Relaxed structures from a DFT study of C on Si's site near the interface of nitrided SiO2 on the polar faces of 4H-SiC

They can include metastable forms and reference structures, such as a clean host or a free molecule. Learned potentials proposed many of the starting structures, and made any amorphous part.

A periodic cell (C84H3N13O62Si121, charge -2), relaxed in HSE06:
283
Lattice="11.0972 0 0 -0.4268 11.089 0 -0.4669 -0.38 26.8402" pbc="T T T"
C 8.025 0.665 0.615
C 2.066 2.038 0.711
C 3.369 7.325 0.741
C 10.155 2.937 0.803
C 6.399 6.636 0.761
C 1.227 5.072 0.872
C 0.289 8.101 0.887
N 5.055 1.389 0.975
N 7.183 3.586 1.03
N 4.2 4.267 0.99
N 9.282 5.854 1.01
N 8.437 8.815 0.975
N 5.455 9.585 0.951
N 2.506 10.275 1
N 10.589 11.003 0.977
Si 5.883 4.793 1.234
Si 7.156 10.005 1.338
Si 1.622 0.328 1.406
Si 9.771 1.134 1.356
Si 6.732 1.905 1.392
Si 3.787 2.592 1.37
Si 0.798 3.347 1.41
Si 2.974 5.531 1.392
Si -0.091 6.39 1.392
Si 8.116 7.117 1.444
Si 5.05 7.894 1.385
Si 1.987 8.563 1.362
Si 10.15 9.294 1.38
Si 4.177 10.772 1.412
Si 8.838 4.163 1.45
C 5.892 4.874 3.221
C 1.613 0.403 3.299
C 9.709 1.165 3.261
C 6.745 1.88 3.282
C 3.738 2.612 3.277
C 0.774 3.353 3.296
C 8.874 4.119 3.322
C 2.911 5.594 3.291
C -0.088 6.32 3.314
C 8.02 7.087 3.317
C 5.044 7.813 3.278
C 2.061 8.538 3.297
C 10.133 9.303 3.312
C 7.162 10.056 3.259
C 4.179 10.763 3.305
Si 6.305 0.17 3.916
Si 3.319 0.897 3.917
Si 0.33 1.633 3.901
Si 8.439 2.39 3.907
Si 5.458 3.143 3.866
Si 2.48 3.863 3.901
Si 10.588 4.607 3.913
Si 7.577 5.356 3.901
Si 4.619 6.083 3.885
Si 1.62 6.824 3.901
Si 9.737 7.572 3.92
Si 6.742 8.324 3.905
Si 3.745 9.036 3.914
Si 0.757 9.757 3.906
Si 8.865 10.523 3.905
C 6.295 0.172 5.821
C 3.312 0.905 5.817
C 0.319 1.638 5.803
C 8.431 2.386 5.807
C 5.452 3.134 5.783
C 2.465 3.865 5.802
C 10.571 4.599 5.813
C 7.573 5.354 5.804
C 4.603 6.089 5.797
C 1.61 6.82 5.814
C 9.711 7.565 5.821
C 6.724 8.315 5.813
C 3.741 9.039 5.823
C 0.751 9.768 5.813
C 8.848 10.521 5.811
Si 1.6 0.402 6.409
Si 9.706 1.148 6.412
Si 6.722 1.9 6.417
Si 3.748 2.636 6.404
Si 0.753 3.368 6.407
Si 8.852 4.12 6.401
Si 5.87 4.856 6.415
Si 2.896 5.594 6.406
Si -0.105 6.333 6.409
Si 8.002 7.076 6.423
Si 5.017 7.81 6.426
Si 2.03 8.542 6.43
Si 10.136 9.29 6.422
Si 7.145 10.034 6.433
Si 4.161 10.762 6.434
C 1.592 0.4 8.298
C 9.697 1.142 8.297
C 6.713 1.9 8.321
C 3.744 2.637 8.297
C 0.746 3.37 8.303
C 8.835 4.124 8.287
C 5.857 4.853 8.318
C 2.889 5.594 8.3
C -0.123 6.341 8.298
C 7.989 7.074 8.328
C 5.002 7.806 8.328
C 2.015 8.542 8.339
C 10.126 9.294 8.326
C 7.13 10.029 8.331
C 4.148 10.762 8.337
Si -0.11 -0.069 8.941
Si 7.991 0.666 8.943
Si 5.004 1.402 8.946
Si 2.043 2.114 8.889
Si 10.099 2.876 8.87
Si 7.138 3.628 8.939
Si 4.152 4.359 8.945
Si 1.173 5.129 8.887
Si 9.276 5.837 8.932
Si 6.278 6.576 8.947
Si 8.418 8.805 8.944
Si 3.295 7.31 8.958
Si 0.298 8.054 8.952
Si 5.423 9.525 8.959
Si 2.435 10.269 8.96
C 10.079 2.873 10.725
C 7.983 0.67 10.847
C 4.989 1.4 10.849
C 2.043 2.103 10.757
C 7.134 3.632 10.844
C 1.162 5.142 10.753
C 9.266 5.833 10.839
C 6.266 6.574 10.85
C 8.408 8.815 10.841
C -0.113 -0.058 10.852
C 4.141 4.358 10.86
C 3.274 7.303 10.87
C 0.273 8.053 10.864
C 5.406 9.514 10.866
C 2.419 10.266 10.875
Si 0.727 3.371 11.144
Si 9.703 1.182 11.443
Si 8.86 4.099 11.446
Si 7.982 7.081 11.428
Si 1.586 0.431 11.508
Si 6.694 1.908 11.452
Si 3.698 2.632 11.469
Si 5.852 4.851 11.482
Si 2.84 5.572 11.483
Si -0.129 6.311 11.48
Si 4.976 7.78 11.502
Si 1.978 8.533 11.48
Si 10.111 9.318 11.471
Si 7.112 10.034 11.46
Si 4.133 10.76 11.471
C 0.716 3.366 12.87
C 9.712 1.209 13.349
C 6.669 1.917 13.328
C 7.977 7.093 13.288
C 3.669 2.642 13.385
C 8.885 4.087 13.377
C 5.876 4.856 13.401
C 2.806 5.534 13.418
C -0.15 6.29 13.429
C 4.947 7.747 13.434
C 1.949 8.527 13.364
C 10.094 9.353 13.379
C 7.092 10.044 13.351
C 4.119 10.745 13.367
C 1.577 0.453 13.506
Si 0.345 1.879 13.896
Si 8.39 2.391 13.945
Si 2.194 3.772 13.883
Si -0.388 4.423 13.903
Si 7.626 5.369 13.908
Si 9.652 7.625 13.939
Si 3.662 9.015 13.935
Si 8.785 10.59 13.948
Si 6.234 0.195 13.958
Si 3.319 0.92 14.03
Si 5.397 3.151 14.008
Si 1.547 6.776 14.037
Si 6.681 8.296 13.969
Si 4.523 5.98 14.073
Si 0.693 9.779 14.067
C 0.727 3.339 15.183
H 6.697 8.29 15.449
O 7.843 5.531 15.523
O 8.365 2.211 15.587
N 9.429 7.85 15.645
O 3.44 8.976 15.557
O 8.533 10.769 15.587
N 6.271 0.437 15.704
O 3.621 0.989 15.661
O 4.481 5.654 15.713
N 5.33 3.11 15.771
N 1.592 6.838 15.799
N 0.689 9.459 15.816
Si 7.892 0.771 16.203
Si 5.031 1.486 16.341
H 0.718 3.311 16.272
Si 2.082 8.464 16.28
Si 8.906 6.386 16.382
O 10.274 5.48 16.511
Si 10.42 8.815 16.691
Si 4.968 4.483 16.762
Si 0.521 6.268 17.027
O 6.138 5.142 17.66
O -0.046 7.663 17.657
O 7.859 0.839 17.784
O 8.21 6.78 17.754
O 2.525 8.419 17.807
O 3.944 3.929 17.94
O 9.736 9.692 17.863
O 4.93 1.557 17.97
O 1.024 5.573 18.395
Si 6.883 6.276 18.52
O 5.93 7.568 18.715
O 0.281 0.629 18.819
O 2.538 1.906 18.944
Si 4 2.584 18.878
Si 7.549 0.317 19.273
O 6.009 10.22 19.321
Si 9.984 10.484 19.255
Si 2.403 8.765 19.37
O 2.029 10.339 19.434
Si 1.716 0.693 19.582
O 8.965 -0.216 19.794
Si 5.498 8.725 19.765
O 7.452 5.616 19.858
Si 0.616 6.222 19.855
O 1.334 7.704 20
O 3.899 8.658 19.977
O 7.232 1.621 20.161
O 10.089 6.046 20.181
O 4.465 2.782 20.42
O -0.416 9.851 20.599
Si 8.733 5.349 20.817
O 1.342 5.279 20.92
O 8.816 3.715 20.975
O 6.223 8.319 21.138
O 1.395 0.89 21.158
Si 7.788 2.521 21.407
Si 0.225 10.704 21.867
Si 4.934 2.673 22.004
O 6.468 3.2 22.03
O 8.214 5.995 22.202
O 7.952 9.94 22.219
O 4.887 1.135 22.518
O 8.455 1.511 22.476
Si 1.198 5.265 22.52
Si 6.664 9.025 22.511
O 1.313 9.927 22.732
O 10.576 0.087 22.853
O 1.597 3.779 22.997
O -0.366 5.427 22.966
O 5.473 9.922 23.042
Si 8.991 0.092 23.053
O 4.122 3.544 23.075
O 2.08 6.452 23.165
O 7.005 7.894 23.59
Si 5.146 0.074 23.722
Si 7.752 6.488 23.65
Si 2.819 3.681 24.063
O 6.641 5.406 24.247
Si 1.891 9.885 24.273
O 3.372 10.557 24.302
Si 10.342 5.616 24.538
O 8.538 -0.201 24.59
O 9.036 6.576 24.602
O 1.845 8.372 24.695
O 6.087 0.686 24.907
O 2.57 2.308 24.91
Si 2.083 6.657 24.858
O 2.791 4.987 24.974
O 1.489 -0.121 25.187
O -0.079 1.921 25.249
O 9.86 4.223 25.203
O 0.524 6.223 25.262
O 8.271 2.161 25.351
C 6.099 5.33 25.438
Si 7.577 0.697 25.57
Si 1.424 1.432 25.666
Si 9.726 2.731 25.799
O 5.566 4.328 25.856
O 6.202 6.427 26.163
O 3.069 7.014 26.178
H 0.795 4.696 26.623

A periodic cell (C84H3N13O62Si121, charge -2), relaxed in HSE06:
283
Lattice="11.0972 0 0 -0.4268 11.089 0 -0.4669 -0.38 26.8402" pbc="T T T"
C 8.017 0.72 0.618
C 3.302 7.336 0.729
C 2.058 2.113 0.769
C 10.146 2.979 0.824
C 1.233 5.126 0.879
C 6.397 6.593 0.871
C 0.291 8.159 0.911
N 5.439 9.683 0.945
N 5.041 1.45 0.981
N 7.144 3.648 0.987
N 4.219 4.341 0.99
N 9.311 5.898 1.014
N 8.422 8.856 0.966
N 2.496 10.335 1.016
N 10.581 11.053 0.98
Si 5.088 7.901 1.139
Si 7.134 10.045 1.33
Si 1.611 0.378 1.427
Si 9.761 1.178 1.37
Si 6.718 1.962 1.389
Si 3.796 2.66 1.4
Si 0.783 3.41 1.444
Si 8.818 4.225 1.44
Si 5.888 4.865 1.387
Si 2.97 5.587 1.438
Si -0.094 6.44 1.411
Si 8.085 7.136 1.411
Si 1.981 8.617 1.392
Si 10.128 9.336 1.387
Si 4.176 10.824 1.434
C 5 7.874 3.236
C 1.603 0.445 3.312
C 9.7 1.2 3.27
C 6.738 1.923 3.283
C 3.736 2.661 3.297
C 0.765 3.398 3.317
C 8.862 4.156 3.317
C 5.888 4.901 3.294
C 2.905 5.628 3.316
C -0.09 6.361 3.326
C 8.017 7.118 3.311
C 2.055 8.58 3.309
C 10.122 9.341 3.316
C 7.151 10.093 3.253
C 4.167 10.813 3.32
Si 6.299 0.205 3.913
Si 3.312 0.938 3.928
Si 0.319 1.67 3.911
Si 8.431 2.428 3.909
Si 5.454 3.172 3.902
Si 2.476 3.903 3.923
Si 10.575 4.649 3.92
Si 7.581 5.4 3.918
Si 4.615 6.16 3.886
Si 1.615 6.864 3.914
Si 9.72 7.608 3.92
Si 6.703 8.347 3.866
Si 3.751 9.07 3.91
Si 0.746 9.793 3.911
Si 8.849 10.553 3.906
C 6.292 0.199 5.821
C 3.306 0.935 5.827
C 0.314 1.666 5.81
C 8.428 2.413 5.811
C 5.449 3.154 5.805
C 2.461 3.892 5.818
C 10.566 4.627 5.818
C 7.574 5.38 5.817
C 4.599 6.119 5.804
C 1.607 6.848 5.823
C 9.708 7.592 5.824
C 6.716 8.338 5.799
C 3.733 9.071 5.831
C 0.746 9.794 5.817
C 8.843 10.546 5.812
Si 1.596 0.426 6.412
Si 9.701 1.17 6.411
Si 6.721 1.92 6.423
Si 3.744 2.66 6.416
Si 0.749 3.394 6.412
Si 8.849 4.145 6.407
Si 5.867 4.884 6.417
Si 2.896 5.622 6.412
Si -0.109 6.36 6.412
Si 7.996 7.105 6.418
Si 5.013 7.839 6.421
Si 2.029 8.569 6.433
Si 10.131 9.313 6.421
Si 7.14 10.051 6.423
Si 4.157 10.787 6.433
C 1.593 0.412 8.3
C 9.699 1.154 8.297
C 6.716 1.911 8.325
C 3.744 2.652 8.306
C 0.746 3.384 8.307
C 8.838 4.136 8.292
C 5.859 4.867 8.322
C 2.89 5.609 8.306
C -0.122 6.353 8.302
C 7.991 7.088 8.328
C 5.003 7.82 8.329
C 2.015 8.555 8.344
C 10.128 9.306 8.327
C 7.132 10.039 8.327
C 4.149 10.776 8.339
Si -0.11 -0.061 8.938
Si 7.994 0.673 8.937
Si 5.006 1.412 8.944
Si 2.044 2.124 8.888
Si 10.1 2.885 8.87
Si 7.14 3.64 8.936
Si 4.154 4.373 8.946
Si 1.175 5.141 8.889
Si 9.277 5.849 8.931
Si 6.28 6.59 8.945
Si 8.42 8.814 8.94
Si 3.298 7.323 8.958
Si 0.301 8.065 8.952
Si 5.426 9.535 8.953
Si 2.437 10.279 8.958
C 10.086 2.871 10.725
C -0.108 -0.062 10.85
C 7.991 0.667 10.84
C 4.996 1.399 10.846
C 2.048 2.101 10.755
C 7.141 3.631 10.841
C 1.17 5.141 10.757
C 9.274 5.832 10.841
C 8.418 8.81 10.839
C 4.149 4.361 10.862
C 6.275 6.575 10.851
C 3.282 7.303 10.875
C 0.281 8.05 10.867
C 5.415 9.512 10.86
C 2.423 10.263 10.875
Si 0.734 3.369 11.14
Si 9.71 1.178 11.436
Si 6.704 1.905 11.438
Si 8.867 4.095 11.44
Si 7.991 7.078 11.429
Si 7.122 10.028 11.446
Si 1.589 0.426 11.498
Si 3.705 2.632 11.457
Si 5.863 4.851 11.477
Si 2.848 5.572 11.486
Si -0.12 6.307 11.48
Si 4.986 7.778 11.499
Si 1.985 8.528 11.483
Si 10.12 9.311 11.469
Si 4.14 10.754 11.457
C 0.729 3.352 12.867
C 9.724 1.194 13.342
C 6.683 1.901 13.311
C 7.991 7.077 13.294
C 7.111 10.026 13.333
C 4.132 10.726 13.349
C 3.68 2.63 13.37
C 8.898 4.068 13.37
C 5.894 4.843 13.399
C 2.819 5.521 13.426
C -0.136 6.273 13.435
C 4.962 7.734 13.435
C 1.961 8.508 13.374
C 10.108 9.332 13.381
C 1.582 0.437 13.493
Si 6.255 0.171 13.923
Si 0.356 1.863 13.889
Si 8.401 2.372 13.937
Si 2.206 3.757 13.878
Si -0.377 4.405 13.895
Si 7.648 5.35 13.909
Si 9.668 7.601 13.94
Si 3.676 8.999 13.935
Si 8.803 10.571 13.933
Si 3.325 0.902 13.989
Si 5.414 3.131 13.981
Si 6.697 8.283 13.965
Si 4.541 5.964 14.07
Si 1.558 6.752 14.059
Si 0.707 9.762 14.066
C 0.736 3.322 15.18
H 6.721 8.287 15.446
O 7.902 5.484 15.526
O 3.623 0.954 15.614
O 8.373 2.179 15.581
O 3.461 8.952 15.561
O 8.559 10.736 15.572
N 6.298 0.389 15.667
N 5.359 3.066 15.742
O 4.513 5.623 15.711
N 9.474 7.797 15.652
N 1.607 6.805 15.834
N 0.709 9.435 15.818
Si 7.913 0.73 16.182
Si 5.048 1.428 16.262
H 0.724 3.291 16.268
Si 2.1 8.44 16.279
Si 8.947 6.344 16.401
O 10.312 5.447 16.623
Si 4.993 4.432 16.734
Si 10.451 8.772 16.689
Si 0.566 6.245 17.11
O 6.148 5.074 17.67
O 8.195 6.774 17.736
O -0.013 7.652 17.696
O 7.897 0.77 17.767
O 2.53 8.406 17.813
O 9.738 9.652 17.843
O 4.898 1.427 17.875
O 3.942 3.844 17.874
O 1.1 5.573 18.5
Si 6.896 6.221 18.515
Si 3.982 2.463 18.743
O 5.915 7.485 18.747
O 0.223 0.597 18.836
O 2.485 1.879 18.904
Si 7.556 0.225 19.239
O 5.99 10.159 19.245
Si 9.965 10.413 19.246
Si 2.398 8.763 19.367
O 2.005 10.334 19.431
Si 1.671 0.673 19.568
Si 5.48 8.684 19.745
O 7.536 5.558 19.824
O 8.507 10.724 19.806
Si 0.709 6.197 19.976
O 1.346 7.716 20.047
O 3.886 8.656 19.973
O 7.281 1.533 20.136
O 4.593 2.532 20.224
O 10.189 5.932 20.265
O -0.41 9.786 20.587
Si 8.787 5.239 20.797
O 8.865 3.603 20.917
O 6.171 8.334 21.138
O 1.349 0.863 21.154
O 1.502 5.426 21.161
Si 7.831 2.433 21.378
Si 5.061 2.288 21.748
Si 0.193 10.659 21.849
O 6.461 3.087 21.963
O 5.318 0.755 22.222
O 8.254 5.785 22.208
O 7.787 9.918 22.324
O 8.488 1.467 22.485
Si 6.568 8.897 22.579
O 3.881 2.749 22.712
O 10.53 -0.029 22.839
Si 1.351 5.495 22.767
O 1.295 9.929 22.762
O 4.87 5.602 22.858
Si 8.952 0.036 23.093
O -0.245 5.413 23.084
O 5.362 9.604 23.341
O 2.006 4.241 23.501
O 2.034 6.784 23.472
O 6.931 7.679 23.514
Si 7.621 6.266 23.601
Si 5.258 -0.017 23.664
C 5.301 5.082 23.852
Si 3.288 3.454 24.015
O 3.759 -0.213 24.166
O 6.557 5.181 24.267
Si 1.878 10.201 24.265
O 4.572 4.295 24.65
Si 10.239 5.673 24.576
O 8.863 6.487 24.578
O 8.595 -0.199 24.657
O 6.155 0.708 24.812
Si 1.715 7.219 25.019
O 1.808 8.813 25.038
O 1.455 0.152 25.127
O 2.72 2.46 25.132
O -0.006 2.141 25.252
O 8.311 2.185 25.333
O 9.854 4.301 25.291
O 0.264 6.551 25.289
Si 7.608 0.725 25.586
Si 1.452 1.636 25.756
Si 9.729 2.797 25.84
O 2.728 6.669 26.136
H 0.799 4.741 26.629
O 5.386 6.924 26.554

A periodic cell (C83H3N13O62Si122), relaxed in r2SCAN:
283
Lattice="11.0972 0 0 -0.4268 11.089 0 -0.4669 -0.38 26.8402" pbc="T T T"
C 7.997 0.678 0.604
Si 5.913 4.701 0.617
C 6.292 6.645 0.605
C 2.048 2.075 0.735
C 3.288 7.311 0.731
C 10.138 2.938 0.828
N 4.21 4.291 0.95
C 1.227 5.075 0.858
N 8.404 8.816 0.909
N 5.418 9.582 0.914
N 10.558 11.009 0.942
N 5.037 1.397 0.964
N 9.264 5.839 0.989
C 0.264 8.101 1.001
N 2.479 10.289 0.984
N 7.162 3.577 1.113
Si 8.042 7.093 1.333
Si 5.018 7.876 1.339
Si 7.116 10.01 1.302
Si 1.595 0.353 1.396
Si 9.736 1.147 1.357
Si 6.71 1.889 1.424
Si 3.782 2.603 1.384
Si 0.777 3.349 1.438
Si 2.967 5.53 1.435
Si -0.136 6.311 1.412
Si 2.021 8.605 1.402
Si 10.057 9.347 1.357
Si 4.165 10.78 1.403
Si 8.818 4.153 1.48
C 7.972 7.062 3.238
C 4.998 7.795 3.24
C 7.139 10.035 3.226
C 1.591 0.395 3.282
C 9.692 1.149 3.254
C 6.729 1.855 3.297
C 3.726 2.609 3.275
C 0.761 3.348 3.306
C 8.863 4.106 3.334
C 2.892 5.573 3.301
C -0.106 6.309 3.305
C 2.03 8.524 3.296
C 10.121 9.273 3.278
C 4.159 10.753 3.289
C 5.871 4.837 3.444
Si 6.29 0.146 3.922
Si 3.301 0.887 3.917
Si 0.311 1.622 3.911
Si 8.423 2.373 3.925
Si 5.442 3.107 3.903
Si 2.468 3.843 3.927
Si 10.572 4.583 3.935
Si 7.568 5.342 3.914
Si 4.597 6.072 3.905
Si 1.602 6.802 3.918
Si 9.689 7.546 3.897
Si 6.71 8.299 3.877
Si 3.736 9.029 3.915
Si 0.734 9.757 3.911
Si 8.833 10.511 3.893
C 6.286 0.145 5.816
C 3.299 0.886 5.81
C 0.309 1.621 5.801
C 8.423 2.366 5.813
C 5.44 3.098 5.813
C 2.458 3.845 5.812
C 10.566 4.584 5.816
C 7.575 5.339 5.819
C 4.582 6.077 5.815
C 1.594 6.802 5.811
C 9.691 7.545 5.794
C 6.708 8.289 5.788
C 3.725 9.021 5.812
C 0.736 9.75 5.803
C 8.84 10.496 5.791
Si 1.59 0.384 6.419
Si 9.699 1.125 6.419
Si 6.716 1.87 6.438
Si 3.736 2.611 6.428
Si 0.747 3.348 6.424
Si 8.847 4.1 6.421
Si 5.862 4.835 6.421
Si 2.881 5.574 6.428
Si -0.121 6.317 6.42
Si 7.989 7.059 6.432
Si 5.005 7.794 6.436
Si 2.018 8.524 6.441
Si 10.122 9.267 6.424
Si 7.134 10.004 6.432
Si 4.15 10.744 6.441
C 1.589 0.376 8.298
C 9.696 1.115 8.296
C 6.713 1.872 8.328
C 3.738 2.613 8.308
C 0.742 3.347 8.305
C 8.835 4.099 8.295
C 5.855 4.83 8.319
C 2.883 5.572 8.309
C -0.128 6.32 8.298
C 7.987 7.054 8.326
C 5 7.786 8.328
C 2.012 8.52 8.337
C 10.123 9.267 8.319
C 7.131 10.002 8.323
C 4.145 10.738 8.335
Si -0.112 -0.097 8.949
Si 2.039 2.09 8.904
Si 10.099 2.848 8.884
Si 1.168 5.105 8.902
Si 9.273 5.814 8.945
Si 7.992 0.637 8.953
Si 5.003 1.378 8.958
Si 7.137 3.603 8.95
Si 4.152 4.337 8.958
Si 6.277 6.553 8.957
Si 3.294 7.288 8.97
Si 0.297 8.031 8.963
Si 8.417 8.78 8.955
Si 5.425 9.503 8.966
Si 2.435 10.246 8.97
C 10.088 2.844 10.734
C 2.046 2.077 10.765
C 7.141 3.604 10.848
C 1.166 5.113 10.763
C 9.273 5.807 10.847
C 8.417 8.785 10.847
C -0.107 -0.088 10.854
C 7.991 0.639 10.851
C 4.996 1.374 10.853
C 4.149 4.334 10.868
C 6.275 6.549 10.854
C 3.282 7.278 10.876
C 0.282 8.026 10.87
C 5.416 9.489 10.866
C 2.426 10.239 10.879
Si 0.734 3.343 11.168
Si 7.99 7.053 11.447
Si 1.591 0.403 11.516
Si 9.711 1.151 11.456
Si 6.703 1.879 11.462
Si 3.706 2.607 11.479
Si 8.867 4.071 11.457
Si 5.864 4.826 11.495
Si 2.847 5.547 11.498
Si -0.12 6.283 11.497
Si 4.987 7.755 11.511
Si 1.987 8.506 11.496
Si 10.12 9.289 11.486
Si 7.122 10.004 11.472
Si 4.143 10.733 11.478
C 0.732 3.334 12.893
C 6.685 1.885 13.332
C 7.994 7.06 13.308
C 9.725 1.177 13.358
C 3.685 2.613 13.389
C 8.9 4.055 13.381
C 5.896 4.83 13.412
C 2.821 5.508 13.43
C -0.128 6.26 13.446
C 4.966 7.722 13.438
C 1.968 8.498 13.377
C 10.111 9.319 13.392
C 7.112 10.01 13.359
C 4.138 10.717 13.367
C 1.59 0.423 13.506
Si 0.359 1.845 13.918
Si 2.212 3.743 13.905
Si -0.374 4.391 13.92
Si 7.651 5.334 13.931
Si 3.684 8.99 13.942
Si 6.257 0.159 13.963
Si 3.331 0.888 14.023
Si 8.405 2.361 13.955
Si 5.418 3.122 14.009
Si 9.674 7.589 13.952
Si 6.698 8.264 13.989
Si 8.805 10.557 13.963
Si 4.54 5.957 14.077
Si 1.569 6.747 14.068
Si 0.713 9.752 14.078
C 0.74 3.308 15.214
O 7.915 5.468 15.546
H 6.714 8.255 15.47
O 8.382 2.185 15.598
O 3.482 8.959 15.566
O 8.558 10.737 15.601
N 6.302 0.394 15.709
O 3.63 0.951 15.65
O 4.502 5.637 15.715
N 9.488 7.789 15.659
N 5.36 3.077 15.771
N 1.634 6.819 15.838
N 0.722 9.44 15.829
Si 7.92 0.743 16.221
Si 5.051 1.438 16.313
H 0.728 3.281 16.303
Si 2.124 8.457 16.298
Si 8.967 6.335 16.414
O 10.338 5.446 16.631
Si -0.638 8.774 16.694
Si 4.995 4.46 16.751
Si 0.594 6.253 17.104
O 6.14 5.151 17.665
O 8.23 6.789 17.749
O 0.014 7.663 17.703
O 7.907 0.836 17.806
O 2.573 8.456 17.827
O 9.72 9.655 17.831
O 4.91 1.465 17.931
O 3.96 3.889 17.91
O 1.157 5.61 18.491
Si 6.89 6.301 18.499
O 5.958 7.609 18.711
O 0.297 0.586 18.79
Si 4.014 2.524 18.803
O 2.513 1.954 18.984
Si 10.006 10.43 19.213
Si 7.62 0.328 19.306
O 6.037 10.273 19.349
Si 2.465 8.825 19.381
O 2.093 10.398 19.469
Si 1.708 0.711 19.584
O 9.012 -0.277 19.818
O 7.47 5.653 19.844
Si 5.539 8.768 19.762
Si 0.708 6.298 19.918
O 3.947 8.705 20.007
O 10.177 6.105 20.143
O 1.412 7.777 20.055
O 7.401 1.656 20.2
O 4.633 2.641 20.288
O -0.374 9.759 20.54
Si 8.797 5.447 20.745
O 8.899 3.828 20.966
O 1.388 5.476 21.137
O 1.318 0.871 21.165
O 6.246 8.363 21.154
Si 7.922 2.611 21.416
Si 5.114 2.412 21.815
Si 0.181 10.636 21.813
O 6.528 3.179 22.028
O 8.391 6.186 22.109
O 7.521 10.391 22.194
O 5.281 0.853 22.261
O 8.698 1.748 22.549
Si 6.588 9.124 22.522
Si 1.186 5.456 22.722
O 1.286 9.91 22.743
O 10.491 -0.113 22.799
O 4.021 2.953 22.843
Si 8.952 0.228 23.051
O -0.382 5.507 23.135
O 1.723 4.061 23.285
O 5.265 9.607 23.289
Si 7.665 6.575 23.472
O 1.943 6.677 23.5
O 7.339 8.135 23.513
Si 5.213 0.008 23.65
O 6.329 5.683 23.679
Si 3.111 3.633 23.96
O 3.725 -0.194 24.195
Si 1.851 10.201 24.24
O 3.886 4.985 24.413
O 8.619 -0.099 24.618
Si 10.15 5.712 24.641
O 8.723 6.424 24.676
O 6.125 0.681 24.828
Si 5.376 5.366 24.936
Si 1.664 7.207 25.007
O 1.764 8.803 25.024
O 1.435 0.159 25.112
O 2.642 2.585 25.113
O -0.069 2.105 25.239
O 8.233 2.244 25.386
O 9.895 4.319 25.378
O 0.17 6.637 25.387
Si 7.582 0.744 25.561
Si 1.426 1.66 25.702
Si 9.693 2.796 25.839
O 5.72 4.085 25.844
O 5.655 6.604 26.003
O 2.729 6.7 26.129
H 0.789 4.675 26.607
